Computed values

Ba2InGaO5 (space group Cm) (+1% biaxial strain in the (001) plane) was studied in mBJ, where its conduction-band effective mass equals 0.44 m_e.
Within GFN1-xTB (tight binding), ordered Ga$_{0.25}$Al$_{0.75}$Sb$_{0.25}$As$_{0.75}$ (space group No. 156) (under biaxial strain of +2.4% in the (0001) plane) is found to have a mean atomic volume of 24 Å3/atom.
Within rVV10, C$_6$H$_9$N$_3$S$_2$ (space group No. 4) (under biaxial strain of +3% in the (001) plane) is found to have an energy relative to the unstrained structure of 0.869 meV atom⁻¹ and an avg. in-plane stress (+ = tension) of 0.444 GPa.
wurtzite-derived ZnSiN$_2$ was studied in mBJ, where its median optical transition energy equals 10.49 eV.
Within r2SCAN+rVV10, Ni2Te3 (space group R-3m) (at 4.5 GPa) is found to have a mean atomic volume of 20 Å3/atom.
Within r2SCAN, CI$_4$ (space group No. 121) is found to have a computed min. direct gap of 1.360 eV.
Within r2SCAN, Hf2MnRh (space group P4/mmm) is found to have a density of states N(E) averaged over approximately E$_F$ ± 0.2 eV of 0.255 states/eV per atom, a polycrystalline shear modulus in the Voigt-Reuss-Hill approximation of 85.80 GPa, a Hill-averaged Young's modulus of 223.6 GPa, an elastic constant C$_{11}$ of 334.3 GPa, an elastic constant C$_{12}$ of 121.7 GPa and an elastic constant C$_{13}$ of 111.3 GPa.
Within HSE06, the Rh-Co compound Rh$_5$Co (space group No. 164) (remark: doubtful) is found to have a mean atomic volume of 13 Å3/atom.